Relaxed structures from a DFT study of Zn on Si's site near the interface of amorphous SiO2 on amorphous InGaZnO4

They can include metastable forms and reference structures, such as a clean host or a free molecule. Learned potentials proposed many of the starting structures, and made any amorphous part.

A periodic cell (Ga20In20O150Si34Zn21), relaxed in r2SCAN:
245
Lattice="11 0 0 0 11 0 0 0 26.3236" pbc="T T T"
O 4.332 3.068 0.071
O 6.672 1.74 0.249
O 6.541 4.432 0.17
Si 9.495 10.27 0.194
O 7.872 10.136 0.424
O 4.523 10.292 0.438
Zn 8.688 2.118 0.635
Zn 0.203 5.896 0.598
O 1.467 7.383 0.647
O 10.03 0.717 0.708
O 6.505 7.586 0.689
Ga 6.233 10.98 0.746
O 1.953 2.376 0.934
O 1.803 10.253 0.876
O 9.293 6.181 1.022
O 10.143 9.104 1.123
In 5.434 5.934 1.339
In 8.387 7.938 1.466
In 0.872 0.845 1.841
Ga 0.902 8.665 1.967
O 8.797 3.297 2.139
Zn 2.378 3.868 2.204
O 0.65 4.774 2.218
O 3.761 5.339 2.48
O 6.035 10.766 2.546
Zn 4.415 9.542 2.599
O 2.622 8.595 2.873
Ga 10.361 3.663 2.977
O 5.726 2.75 3.101
O 6.288 5.558 3.249
O 10.964 7.529 3.183
O 0.522 10.29 3.261
O 3.404 0.113 3.394
O 0.291 2.121 3.374
O 8.026 8.602 3.373
Zn 7.59 2.675 3.495
Ga 4.845 4.275 3.698
Zn 3.442 7.031 3.703
O 3.134 3.138 3.808
Zn 7.48 10.361 3.831
Zn 0.608 5.904 3.968
In 5.056 1.082 4.106
O 8.454 1.01 4.179
Zn 6.625 7.263 4.199
O 4.964 8.249 4.2
Ga 2.15 10.041 4.168
O 10.151 4.556 4.613
In 10.521 0.668 4.739
In 9.695 8.142 4.699
O 2.256 6.15 4.964
Ga 2.519 2.224 5.249
O 8.131 6.909 5.364
O 6.265 10.831 5.359
O 1.615 0.63 5.476
O 7.173 3.183 5.496
O 4.741 4.715 5.508
In 8.192 4.955 5.668
O 2.344 9.068 5.691
O 9.823 9.932 5.682
O 4.232 1.862 5.959
Zn 5.162 9.207 5.983
O 10.964 7.112 6.157
In 7.866 1.21 6.336
O 10.004 1.93 6.343
Ga 3.092 5.012 6.304
O 1.823 3.56 6.433
Zn 10.814 3.712 6.372
Ga 1.739 7.534 6.484
Ga 5.56 3.522 6.742
O 6.201 8.003 7.161
In 2.049 10.472 7.316
O 9.464 4.889 7.367
O 2.865 6.416 7.434
O 4.233 10.113 7.506
O 6.153 1.873 7.585
O 6.675 4.896 7.612
Zn 9.932 9.888 7.611
Ga 4.56 0.922 7.708
Ga 10.103 6.651 7.737
O 4.02 3.938 7.935
O 7.988 10.708 7.874
Ga 7.458 8.928 8.061
O 9.165 8.155 8.218
O 1.51 8.602 8.23
O 2.79 1.248 8.282
Zn 10.368 1.67 8.348
Ga 2.4 3.035 8.446
Zn 5.771 6.594 8.443
O 0.28 10.989 8.361
O 8.533 2.272 8.495
Ga 7.927 4.017 8.716
O 0.561 3.213 8.829
O 0.385 6.124 8.944
Ga 6.979 1.334 9.33
In 2.331 6.956 9.426
O 4.378 7.59 9.513
O 5.146 0.635 9.629
Ga 10.78 4.592 9.778
O 6.884 8.995 9.82
In 4.808 9.561 9.796
O 6.63 3.227 9.928
Zn 4.857 4.04 9.889
O 8.954 4.917 9.977
Zn 0.927 9.597 9.968
O 3.153 3.024 10.255
O 6.314 6.049 10.438
O 3.501 5.532 10.608
O 2.877 10.101 10.709
O 10.369 10.369 10.813
O 7.74 0.689 10.895
In 3.138 1.105 10.931
In 8.431 9.651 11.023
O 1.436 7.999 11.115
Ga 7.952 5.85 11.281
Ga 4.808 6.694 11.336
O 9.795 2.566 11.427
O 0.571 4.935 11.405
Zn 2.401 4.233 11.571
O 9.017 7.285 11.7
Ga 10.611 0.938 11.798
In 7.749 2.638 11.804
O 1.306 1.635 11.952
O 4.81 8.488 12.03
O 5.731 2.519 12.351
In 0.22 6.879 12.376
O 7.665 4.616 12.619
Zn 10.571 3.838 12.694
In 2.753 8.932 12.725
O 3.631 1.084 13.01
O 7.678 9.478 12.957
O 4.643 5.693 13.069
O 9.969 0.071 13.356
O 2.267 6.863 13.391
Si 5.129 1.509 13.505
O 2.524 4.164 13.499
Ga 5.826 9.164 13.518
O 5.965 0.117 13.6
Zn 8.604 7.864 13.596
O 10.5 8.41 13.649
O 10.343 5.507 13.726
O 1.438 10.211 13.712
Zn 7.943 0.226 13.83
In 6.003 4.175 13.927
Si 3.196 5.623 13.9
In 1.954 2.01 13.991
O 8.264 2.115 14.078
Si 10.901 9.916 14.077
O 10.908 2.661 14.178
O 6.659 7.635 14.305
O 4.152 9.186 14.498
O 5.114 2.477 14.773
Si 9.526 2.551 15.034
Si 9.844 5.474 15.262
O 8.714 6.663 15.396
O 3.545 5.7 15.475
O 9.191 4.038 15.602
O 6.466 5.236 15.563
Si 7.052 6.695 15.577
O 10.441 10.036 15.635
O 2.19 2.056 15.969
Si 4.14 9.685 16.058
O 5.49 10.554 16.238
O 9.797 1.539 16.265
O 0.072 5.772 16.253
O 2.86 10.564 16.447
O 7.982 10.753 16.426
Si 9.592 10.977 16.626
O 4.493 3.76 16.99
Si 3.712 5.147 16.995
O 6.709 7.453 16.954
Si 2.591 1.033 17.119
O 4.259 8.465 17.102
Si 6.598 0.197 17.2
O 6.416 1.799 17.301
O 2.223 5.006 17.602
Si 0.667 5.392 17.701
Si 5.351 7.523 17.834
Si 5.095 2.575 17.877
O 3.91 1.467 17.987
O 4.598 6.111 17.959
O 10.052 10.608 18.115
O 1.387 0.875 18.181
O 10.834 4.17 18.35
O 0.489 6.696 18.64
O 6.534 10.596 18.703
Si 0.072 0.504 19.006
O 5.581 3.215 19.297
O 5.873 8.112 19.255
O 10.203 1.812 19.366
Si 10.617 3.323 19.705
O 2.592 7.856 19.721
Si 5.85 9.649 19.814
Si 1.188 7.086 20.032
O 4.262 9.93 20.043
O 3.349 4.091 20.265
O 0.489 10.72 20.329
O 0.951 3.244 20.597
Si 4.907 3.912 20.584
O 9.42 3.977 20.581
O 0.247 8.139 20.829
Si 3.412 8.767 20.783
O 1.446 5.789 20.946
O 5.504 5.376 20.992
Si 2.031 4.28 21.2
O 6.559 9.842 21.241
Si 0.748 9.572 21.407
O 4.402 7.789 21.606
O 2.329 9.464 21.762
O 5.157 2.942 21.856
Si 5.434 6.621 22.016
Si 9.033 3.9 22.134
O 6.946 7.215 22.154
O 7.746 2.95 22.342
O 2.38 4.038 22.724
O 8.773 5.401 22.669
O 10.949 9.948 22.738
Si 6.306 2.41 22.833
Si 6.74 10.297 22.792
O 6.196 0.819 22.963
O 10.269 3.369 23.037
O 8.348 10.423 22.98
Si 8.177 6.813 23.118
O 9.284 7.973 23.212
O 4.97 6.203 23.533
Si 9.591 9.545 23.471
Zn 3.206 5.333 23.726
O 6.077 9.379 23.937
O 6.035 3.047 24.311
Si 10.539 3.492 24.624
O 2.057 6.479 24.618
O 7.595 6.585 24.632
O 0.821 2.539 24.924
In 5.722 7.675 24.998
O 9.874 9.911 25.014
O 2.858 8.973 25.242
O 2.786 0.744 25.304
O 9.086 3.07 25.336
O 3.385 3.373 25.29
O 10.654 4.983 25.254
Si 2.209 2.218 25.659
In 8.484 5.107 25.831
Si 2.588 7.421 25.755
Si 5.932 3.043 25.893
Si 3.011 10.334 26.103
O 4.107 6.939 26.235

A periodic cell (Ga20In20O150Si34Zn21), relaxed in r2SCAN:
245
Lattice="11 0 0 0 11 0 0 0 26.3236" pbc="T T T"
O 4.263 3.114 0.11
O 6.467 4.432 0.193
Si 9.462 10.3 0.171
O 6.661 1.77 0.268
O 7.852 10.113 0.436
Zn 0.29 5.851 0.534
Zn 8.661 2.207 0.65
O 1.488 7.412 0.562
O 6.579 7.46 0.591
O 4.553 10.311 0.593
O 9.949 0.763 0.698
Ga 6.265 0.011 0.812
O 9.404 6.226 0.836
O 1.806 10.299 0.896
O 1.895 2.377 0.954
O 10.159 9.147 1.083
In 5.331 5.97 1.303
In 8.424 7.934 1.421
In 0.783 0.855 1.831
Ga 0.909 8.665 1.926
O 8.759 3.369 2.163
Zn 2.35 3.856 2.215
O 0.634 4.79 2.213
O 3.706 5.354 2.484
Zn 4.444 9.566 2.642
O 6.095 10.812 2.61
O 2.603 8.606 2.863
Ga 10.341 3.693 2.989
O 5.712 2.766 3.117
O 10.938 7.537 3.136
O 6.234 5.59 3.197
O 8.033 8.595 3.325
O 0.502 10.307 3.267
O 0.252 2.139 3.37
O 3.441 0.105 3.451
Zn 7.577 2.696 3.518
Ga 4.824 4.296 3.688
Zn 3.427 7.052 3.707
O 3.118 3.159 3.821
Zn 0.61 5.928 3.948
Zn 7.531 10.357 3.869
In 5.092 1.088 4.146
O 8.459 1.039 4.191
Zn 6.623 7.265 4.152
O 4.962 8.265 4.197
Ga 2.139 10.052 4.156
O 10.153 4.588 4.622
In 9.692 8.149 4.682
In 10.521 0.684 4.755
O 2.243 6.167 4.966
Ga 2.529 2.23 5.259
O 8.119 6.917 5.328
O 6.302 10.828 5.393
O 1.609 0.647 5.478
O 7.173 3.202 5.507
O 4.741 4.73 5.507
In 8.189 4.975 5.704
O 2.31 9.079 5.682
O 9.758 9.948 5.672
O 4.241 1.879 5.974
Zn 5.186 9.21 5.992
O 10.951 7.143 6.156
O 10.011 1.952 6.35
Ga 3.091 5.025 6.301
In 7.877 1.227 6.352
O 1.83 3.57 6.442
Zn 10.823 3.735 6.369
Ga 1.732 7.545 6.487
Ga 5.554 3.528 6.745
O 6.215 8.009 7.178
In 2.057 10.479 7.315
O 9.481 4.907 7.374
O 2.857 6.425 7.433
O 4.23 10.117 7.491
O 6.159 1.884 7.591
O 6.683 4.9 7.619
Zn 9.927 9.899 7.604
Ga 4.573 0.919 7.723
Ga 10.108 6.67 7.744
O 4.029 3.954 7.944
O 7.969 10.733 7.92
Ga 7.458 8.94 8.091
O 9.168 8.174 8.222
O 1.513 8.609 8.234
O 2.8 1.254 8.292
O 0.28 10.996 8.342
Zn 10.386 1.687 8.35
O 8.545 2.276 8.498
Ga 2.411 3.046 8.45
Zn 5.775 6.595 8.453
Ga 7.915 4.008 8.737
O 0.573 3.224 8.839
O 0.384 6.137 8.952
Ga 7.009 1.295 9.322
In 2.333 6.961 9.429
O 4.382 7.586 9.514
O 5.164 0.616 9.626
Ga 10.775 4.601 9.777
In 4.814 9.551 9.825
O 6.634 3.206 9.936
Zn 4.868 4.034 9.903
O 6.891 8.98 9.85
O 8.949 4.925 9.977
Zn 0.926 9.592 9.966
O 3.163 3.024 10.26
O 6.301 6.025 10.45
O 3.486 5.533 10.614
O 2.875 10.097 10.706
O 10.369 10.368 10.799
O 7.749 0.674 10.907
In 3.124 1.102 10.922
O 1.434 7.998 11.12
In 8.44 9.637 11.056
Ga 7.943 5.838 11.293
Ga 4.798 6.681 11.348
O 9.785 2.57 11.426
O 0.559 4.933 11.409
Zn 2.39 4.227 11.571
O 9.01 7.274 11.711
Ga 10.599 0.939 11.787
In 7.74 2.619 11.813
O 1.295 1.636 11.94
O 4.803 8.48 12.03
O 5.719 2.508 12.352
In 0.221 6.87 12.38
O 7.664 4.6 12.627
Zn 10.559 3.837 12.701
In 2.743 8.93 12.73
O 3.617 1.068 13
O 7.678 9.465 12.989
O 4.63 5.675 13.076
O 9.953 0.065 13.338
O 2.261 6.856 13.391
Si 5.113 1.491 13.5
O 2.509 4.153 13.5
Ga 5.819 9.146 13.523
O 5.952 0.101 13.586
Zn 8.604 7.846 13.609
O 10.499 8.408 13.637
O 1.428 10.22 13.706
O 10.367 5.502 13.751
Zn 7.927 0.215 13.867
In 5.989 4.151 13.926
Si 3.181 5.61 13.904
In 1.941 1.991 13.986
O 8.252 2.107 14.091
Si 10.889 9.918 14.064
O 10.896 2.645 14.174
O 6.632 7.595 14.281
O 4.139 9.169 14.497
O 5.094 2.454 14.77
Si 9.52 2.544 15.041
Si 9.843 5.472 15.279
O 8.696 6.651 15.379
O 3.515 5.689 15.482
O 9.197 4.032 15.61
O 6.46 5.204 15.562
Si 7.032 6.668 15.56
O 10.42 10.032 15.617
O 2.172 2.036 15.963
Si 4.125 9.67 16.057
O 5.472 10.547 16.223
O 9.792 1.531 16.271
O 0.037 5.797 16.304
O 2.843 10.545 16.443
O 7.961 10.763 16.394
Si 9.574 10.966 16.615
O 6.69 7.433 16.93
O 4.462 3.744 16.986
Si 3.683 5.133 17
Si 2.568 1.014 17.116
O 4.25 8.453 17.102
Si 6.577 0.194 17.185
O 6.387 1.793 17.3
O 2.195 4.981 17.616
Si 0.637 5.362 17.737
Si 5.344 7.504 17.826
Si 5.065 2.565 17.882
O 3.88 1.455 17.99
O 4.579 6.097 17.953
O 10.025 10.566 18.098
O 1.353 0.85 18.163
O 10.786 4.123 18.333
O 0.477 6.62 18.739
O 6.529 10.58 18.679
Si 0.051 0.451 18.996
O 5.898 8.092 19.231
O 5.546 3.213 19.297
O 10.167 1.75 19.366
Si 10.597 3.26 19.684
O 2.614 7.735 19.803
Si 5.845 9.627 19.791
O 4.247 9.875 19.985
Si 1.19 7.014 20.124
O 3.353 4.098 20.339
O 0.491 10.648 20.299
O 0.973 3.168 20.505
Si 4.924 3.927 20.604
O 9.446 3.915 20.619
Si 3.45 8.715 20.796
O 0.281 8.097 20.911
O 5.542 5.379 20.972
O 1.39 5.709 21.062
Si 2 4.188 21.209
O 6.541 9.865 21.215
Si 0.793 9.554 21.425
O 4.5 7.808 21.607
O 2.375 9.458 21.753
O 5.178 2.937 21.857
Si 5.51 6.611 22.03
O 7.061 7.188 22.045
Si 9.083 3.906 22.179
O 7.747 3.046 22.442
O 2.224 3.854 22.749
O 8.959 5.438 22.677
O 0.021 9.991 22.756
Si 6.789 10.316 22.756
Si 6.31 2.432 22.858
O 8.408 10.457 22.857
O 6.258 0.839 22.958
Si 8.269 6.842 23.047
O 10.285 3.308 23.092
O 9.355 8.021 23.173
Si 9.627 9.596 23.428
O 5.118 6.218 23.534
Zn 1.996 5.251 23.849
O 6.191 9.398 23.931
O 5.993 3.021 24.344
O 2.055 6.951 24.336
Si 10.69 3.446 24.648
O 7.684 6.635 24.561
O 0.79 2.273 24.929
In 5.734 7.649 24.901
O 9.823 9.991 24.98
O 0.336 4.843 25.14
O 3.309 3.403 25.323
O 2.974 9.095 25.275
O 2.94 0.785 25.379
O 9.252 3.336 25.485
Si 2.207 2.187 25.693
Si 2.616 7.548 25.674
In 8.306 5.182 25.849
Si 5.854 3.045 25.915
O 4.072 6.942 26.169
Si 3.076 10.394 26.197

A periodic cell (Ga20In20O150Si34Zn21, charge -1, net moment 1 μB), relaxed in r2SCAN:
245
Lattice="11 0 0 0 11 0 0 0 26.3236" pbc="T T T"
Si 9.482 10.198 0.113
O 4.367 6.999 0.193
O 7.865 10.23 0.234
O 6.932 4.456 0.331
Zn 0.637 5.605 0.281
O 6.625 1.787 0.437
O 4.594 10.151 0.414
O 10.086 0.658 0.544
Zn 8.74 2.056 0.456
O 2.091 2.211 0.571
O 4.59 3.736 0.652
Ga 6.262 10.985 0.73
O 9.745 6.005 0.787
O 1.609 7.332 0.784
O 1.891 10.139 0.788
O 6.886 7.419 0.873
O 10.163 9.103 1.103
In 5.744 5.788 1.494
In 0.956 0.812 1.625
In 8.835 7.587 1.663
Zn 2.897 3.655 1.793
Ga 0.972 8.672 1.945
O 9.058 3.182 1.996
O 1.053 4.633 2.049
O 6.098 10.729 2.53
Zn 4.465 9.519 2.558
O 4.096 5.491 2.709
Ga 10.649 3.623 2.765
O 2.674 8.586 2.924
O 10.908 7.466 3.072
O 0.479 2.049 3.243
O 5.927 2.75 3.193
O 0.605 10.281 3.152
Zn 7.786 2.564 3.277
O 3.493 0.103 3.353
O 8.171 8.548 3.389
O 6.707 5.459 3.544
O 3.308 3.088 3.648
Zn 0.859 5.879 3.663
Ga 4.982 4.231 3.787
Zn 3.586 7.071 3.771
Zn 7.548 10.307 3.777
O 8.536 0.968 4.117
In 5.136 1.073 4.082
Ga 2.208 10.072 4.132
O 5.089 8.293 4.219
Zn 6.749 7.338 4.329
O 10.279 4.556 4.373
In 10.601 0.679 4.635
In 9.823 8.14 4.737
O 2.286 6.188 4.945
Ga 2.57 2.251 5.098
In 8.256 4.953 5.207
O 6.36 10.843 5.332
O 1.674 0.647 5.397
O 4.753 4.711 5.55
O 8.275 6.945 5.511
O 7.231 3.207 5.61
O 2.381 9.092 5.676
O 10.047 9.941 5.658
O 4.238 1.845 5.905
Zn 5.192 9.274 5.968
O 10.06 1.951 6.247
Zn 10.816 3.756 6.202
O 0.026 7.11 6.164
In 7.909 1.247 6.3
O 1.823 3.559 6.292
Ga 3.08 5.005 6.29
Ga 1.784 7.544 6.458
Ga 5.636 3.581 6.77
O 6.181 8.017 7.123
O 9.394 4.86 7.194
In 2.039 10.509 7.26
O 2.891 6.42 7.427
O 4.254 10.154 7.495
O 6.145 1.88 7.59
Ga 10.027 6.606 7.633
Zn 9.967 9.886 7.589
Ga 4.539 0.977 7.654
O 6.564 4.945 7.742
O 8.059 10.683 7.773
O 3.981 3.927 7.921
Ga 7.481 8.923 7.979
Zn 10.395 1.713 8.244
O 9.176 8.149 8.198
O 1.562 8.645 8.228
O 0.297 0.025 8.338
O 2.785 1.256 8.272
O 8.542 2.28 8.435
Zn 5.722 6.633 8.432
Ga 2.403 3.037 8.457
Ga 7.984 4.06 8.565
O 0.579 3.238 8.808
O 0.348 6.139 8.872
Ga 6.955 1.408 9.326
In 2.298 6.973 9.404
O 4.355 7.626 9.527
O 5.127 0.676 9.646
Ga 10.788 4.623 9.744
O 6.861 9.026 9.732
In 4.783 9.602 9.701
Zn 4.888 4.098 9.829
O 6.667 3.26 9.909
O 8.953 4.941 9.902
Zn 0.959 9.633 9.939
O 3.181 3.048 10.263
O 6.274 6.078 10.474
O 3.479 5.574 10.605
O 2.884 10.125 10.733
O 10.366 10.364 10.771
O 7.75 0.717 10.871
In 3.212 1.127 10.935
In 8.422 9.648 10.917
O 1.423 8.019 11.118
Ga 7.943 5.863 11.22
O 9.809 2.591 11.407
O 0.559 4.962 11.385
Ga 4.772 6.736 11.351
Zn 2.402 4.262 11.551
Ga 10.611 0.946 11.729
In 7.754 2.704 11.749
O 9.004 7.294 11.668
O 1.318 1.606 11.923
O 4.767 8.494 12.097
O 5.753 2.535 12.368
In 0.188 6.902 12.36
O 7.673 4.66 12.599
Zn 10.571 3.859 12.682
In 2.72 8.96 12.742
O 7.614 9.485 12.834
O 3.654 1.125 13.036
O 4.603 5.719 13.111
O 9.959 0.093 13.298
O 2.228 6.885 13.427
Si 5.149 1.555 13.547
O 2.478 4.183 13.483
Zn 8.546 7.899 13.55
Ga 5.794 9.213 13.542
Zn 7.943 0.27 13.587
O 10.437 8.421 13.636
O 5.971 0.149 13.661
O 10.296 5.527 13.708
O 1.386 10.2 13.786
In 1.927 2.018 13.941
In 6.017 4.229 13.914
Si 3.148 5.631 13.923
O 8.254 2.128 14.017
Si 10.826 9.927 14.079
O 10.892 2.675 14.178
O 6.7 7.778 14.426
O 4.141 9.268 14.564
O 5.161 2.541 14.803
Si 9.492 2.549 15.001
Si 9.808 5.472 15.246
O 3.447 5.663 15.518
O 8.702 6.666 15.458
O 9.142 4.036 15.569
O 6.401 5.324 15.553
O 10.223 10.035 15.597
Si 7.048 6.754 15.651
O 2.281 2.1 15.894
Si 4.109 9.771 16.12
O 9.725 1.539 16.242
O 0.077 5.716 16.21
O 5.385 10.738 16.353
O 2.771 10.575 16.517
O 7.875 10.824 16.685
Si 9.486 10.994 16.664
Si 3.64 5.16 17.048
Si 2.527 1.088 17.09
O 4.473 3.801 17.126
O 6.691 7.436 17.071
O 4.285 8.556 17.163
Si 6.482 0.28 17.394
O 6.314 1.879 17.622
O 2.154 4.954 17.688
Si 0.599 5.389 17.694
Si 5.311 7.558 17.913
O 4.483 6.181 17.991
O 1.242 1.087 18.058
O 3.77 1.49 18.067
Si 4.932 2.614 18.09
O 10.081 10.608 18.11
O 10.655 4.253 18.363
O 0.445 6.749 18.557
O 6.348 10.608 18.864
Si 0.036 0.594 18.966
O 10.072 1.836 19.339
O 5.786 8.108 19.372
O 5.133 3.21 19.592
Si 10.392 3.367 19.686
O 2.523 7.753 19.852
Si 1.01 7.18 19.993
Si 5.717 9.633 19.976
O 4.124 9.849 20.221
O 0.628 10.895 20.279
O 0.744 3.352 20.573
O 9.149 3.93 20.562
O 0.081 8.348 20.611
O 3.102 4.301 20.944
Si 4.663 3.922 20.951
O 1.012 5.923 21.009
Si 3.296 8.667 20.953
O 5.414 5.334 21.215
Si 0.648 9.69 21.334
Si 1.577 4.458 21.383
O 6.408 9.884 21.407
O 4.266 7.711 21.82
O 2.154 9.378 21.855
Si 8.837 3.826 22.147
O 4.924 2.949 22.211
Si 5.33 6.573 22.256
O 6.848 7.174 22.254
O 7.486 3.004 22.417
O 10.749 10.092 22.584
O 8.772 5.355 22.706
O 10.077 3.121 22.901
O 1.414 4.266 22.981
O 9.261 7.976 23.007
Si 6.613 10.316 22.971
Si 6.142 2.445 23.145
Si 8.167 6.799 23.099
O 8.22 10.425 23.133
O 6.085 0.839 23.229
Si 9.512 9.533 23.425
O 4.968 6.131 23.786
Si 0.281 3.52 23.912
O 5.973 9.327 24.062
Zn 3.62 4.816 24.405
O 0.899 2.159 24.536
O 3.377 3.007 24.634
O 6.019 3.129 24.616
O 7.743 6.628 24.664
O 9.915 9.695 24.969
O 2.892 0.443 25.079
O 8.62 2.982 25.106
O 10.769 4.515 25.092
O 2.308 5.955 25.207
O 2.96 8.706 25.238
Si 2.361 1.99 25.269
In 5.95 7.689 25.271
In 8.715 5.024 25.667
Si 2.818 7.253 26.009
Si 3.1 10.141 26.006
Si 5.925 3.209 26.251

A periodic cell (Ga20In20O150Si34Zn21, charge -2), relaxed in r2SCAN:
245
Lattice="11 0 0 0 11 0 0 0 26.3236" pbc="T T T"
O 6.956 4.451 0.138
O 7.546 9.918 0.147
O 4.382 7.332 0.175
Si 9.236 10.068 0.162
Zn 0.661 5.654 0.303
O 4.567 10.21 0.266
O 6.611 1.819 0.358
Zn 8.777 2.158 0.502
O 9.624 0.519 0.638
O 4.647 3.786 0.56
Ga 6.179 0.081 0.693
O 2.175 2.276 0.68
O 1.539 7.453 0.759
O 1.93 10.221 0.905
In 5.486 5.752 1.005
O 9.725 5.915 0.954
O 6.853 7.329 1.094
O 9.955 9.012 1.189
Zn 3.016 3.764 1.807
In 8.792 7.418 1.934
Ga 0.872 8.758 1.902
O 9.086 3.189 2.132
O 1.132 4.649 2.125
In 1.845 0.93 2.195
O 6.039 10.768 2.493
Zn 4.536 9.371 2.58
O 4.341 5.387 2.727
Ga 10.725 3.596 2.799
O 2.715 8.442 2.929
O 10.91 7.469 3.119
O 6.047 2.814 3.19
O 0.689 10.219 3.229
O 3.471 10.927 3.325
O 0.491 2.023 3.386
Zn 7.896 2.409 3.366
O 3.191 2.542 3.419
Zn 0.888 5.9 3.716
Zn 3.71 6.973 3.749
O 8.18 8.501 3.665
Ga 5.564 4.472 3.804
Zn 7.399 10.24 3.818
O 7.035 5.597 3.908
In 5.028 1.179 3.977
O 8.551 0.798 4.226
O 5.163 8.239 4.244
Ga 2.247 9.816 4.184
O 10.387 4.532 4.446
In 10.635 0.597 4.67
Zn 6.848 7.391 4.821
In 9.953 8.172 4.827
O 2.399 6.141 4.93
Ga 2.55 2.201 5.115
In 8.439 4.917 5.338
O 6.192 10.892 5.279
O 1.746 0.558 5.424
O 4.78 4.589 5.472
O 7.286 3.171 5.637
O 2.647 9.01 5.756
O 10.514 9.85 5.814
O 4.246 1.866 5.898
O 8.583 6.929 5.88
Zn 5.056 9.31 5.947
Zn 10.884 3.662 6.248
O 0.179 7.024 6.151
In 7.891 1.218 6.323
O 10.09 1.88 6.295
O 1.876 3.538 6.266
Ga 3.147 4.971 6.259
Ga 1.892 7.506 6.506
Ga 5.66 3.526 6.75
O 6.213 7.946 6.959
O 9.465 4.756 7.286
In 1.999 10.487 7.267
O 3.002 6.364 7.446
Ga 9.98 6.62 7.516
O 8.136 10.538 7.549
Ga 4.51 0.968 7.621
O 6.131 1.831 7.62
O 4.274 10.144 7.566
O 6.582 4.921 7.712
Zn 10.016 9.845 7.683
O 4.011 3.893 7.903
Ga 7.505 8.838 7.901
O 2.768 1.248 8.243
O 1.59 8.626 8.215
Zn 10.367 1.681 8.302
O 9.2 8.127 8.307
Ga 2.408 3.027 8.442
Zn 5.673 6.611 8.366
O 0.32 0.014 8.467
O 8.498 2.219 8.46
Ga 7.984 4.024 8.584
O 0.58 3.243 8.763
O 0.345 6.17 8.803
Ga 6.849 1.449 9.396
In 2.288 6.953 9.399
O 4.359 7.624 9.492
O 6.84 9.063 9.626
O 5.061 0.7 9.706
Ga 10.787 4.666 9.657
In 4.763 9.61 9.718
Zn 4.861 4.104 9.819
O 6.641 3.284 9.93
O 8.951 4.895 9.927
Zn 0.946 9.637 9.971
O 3.15 3.045 10.249
O 6.283 6.095 10.439
O 3.485 5.564 10.583
O 2.856 10.117 10.746
O 10.332 10.313 10.846
O 7.7 0.691 10.858
In 3.176 1.126 10.946
In 8.378 9.619 10.892
O 1.408 8.003 11.098
Ga 7.935 5.843 11.21
O 0.552 4.967 11.322
Ga 4.782 6.735 11.317
O 9.789 2.525 11.406
Zn 2.384 4.266 11.534
O 8.976 7.296 11.652
Ga 10.596 0.899 11.787
In 7.754 2.67 11.787
O 1.296 1.592 11.948
O 4.768 8.498 12.049
In 0.159 6.905 12.336
O 5.733 2.517 12.353
Zn 10.585 3.839 12.608
O 7.636 4.646 12.585
In 2.71 8.946 12.727
O 7.598 9.478 12.825
O 3.626 1.113 13.041
O 4.59 5.718 13.071
O 9.943 0.074 13.375
O 2.211 6.875 13.392
Si 5.126 1.541 13.532
O 2.472 4.178 13.466
Zn 8.526 7.89 13.538
Ga 5.774 9.205 13.518
O 5.955 0.142 13.645
O 10.261 5.506 13.637
Zn 7.931 0.231 13.676
O 10.421 8.403 13.66
O 1.378 10.174 13.767
In 5.978 4.221 13.893
Si 3.14 5.633 13.898
In 1.92 2.025 13.976
O 8.239 2.121 14.004
O 10.882 2.693 14.133
Si 10.834 9.899 14.119
O 6.646 7.746 14.377
O 4.105 9.254 14.512
O 5.113 2.536 14.78
Si 9.492 2.561 14.969
Si 9.791 5.476 15.185
O 8.67 6.664 15.38
O 9.132 4.044 15.533
O 6.393 5.296 15.533
O 3.464 5.676 15.479
Si 7.017 6.737 15.609
O 10.317 10.023 15.666
O 2.143 2.053 15.953
O 0.062 5.759 16.119
Si 4.085 9.738 16.081
O 9.754 1.551 16.198
O 5.393 10.662 16.285
O 2.769 10.561 16.496
O 7.89 10.824 16.505
Si 9.502 0.017 16.647
Si 3.615 5.164 17.02
O 6.679 7.431 17.022
Si 2.498 1.048 17.137
O 4.402 3.778 17.066
O 4.254 8.5 17.09
Si 6.508 0.255 17.278
O 6.314 1.854 17.44
O 2.112 5.029 17.61
Si 0.584 5.55 17.634
Si 5.297 7.544 17.874
O 3.797 1.472 18.026
Si 4.964 2.6 17.996
O 4.497 6.154 17.957
O 1.278 0.954 18.184
O 9.969 10.728 18.153
O 0.512 7.009 18.333
O 10.606 4.506 18.386
O 6.454 10.6 18.755
Si 10.938 0.708 19.023
O 10.056 2.047 19.207
O 5.785 8.134 19.301
O 5.338 3.202 19.452
Si 10.389 3.553 19.683
O 2.562 8.014 19.674
Si 1.09 7.337 19.806
Si 5.811 9.658 19.902
O 4.249 9.98 20.194
O 0.304 0.042 20.433
O 3.121 4.162 20.413
O 0.136 8.419 20.55
O 0.719 3.436 20.555
O 9.156 4.112 20.588
O 1.173 5.97 20.62
Si 4.678 3.967 20.724
Si 3.324 8.824 20.863
O 5.3 5.436 20.987
Si 1.736 4.537 21.187
O 6.588 9.857 21.292
Si 0.61 9.755 21.35
O 4.19 7.789 21.734
O 2.18 9.591 21.716
O 4.916 3.047 22.038
Si 8.826 3.923 22.162
Si 5.163 6.549 22.184
O 6.689 7.147 22.249
O 7.511 3.016 22.342
O 1.814 4.562 22.74
O 10.823 9.936 22.73
Si 6.681 10.382 22.841
O 10.111 3.274 22.893
O 8.584 5.374 22.884
O 9.082 8.009 22.928
O 6.055 0.873 22.958
Si 6.107 2.484 22.965
Si 7.972 6.859 23.144
O 8.281 10.543 23.099
Si 9.46 9.504 23.443
O 4.728 5.947 23.585
O 6.012 9.412 23.933
Zn 3.208 4.801 23.999
O 5.973 3.045 24.475
Si 10.554 3.359 24.456
O 3.265 3.021 24.682
O 0.673 2.27 24.836
O 7.63 6.828 24.75
O 10.801 4.881 24.998
O 9.712 9.538 25.032
O 2.68 0.5 25.091
O 9.102 3.092 25.223
O 2.79 8.792 25.194
Si 2.228 2.071 25.344
O 2.415 5.909 25.443
In 8.73 5.201 25.64
In 6.23 8.276 25.602
Si 2.789 7.353 25.998
Si 2.994 10.205 25.976
Si 5.937 3.207 26.072
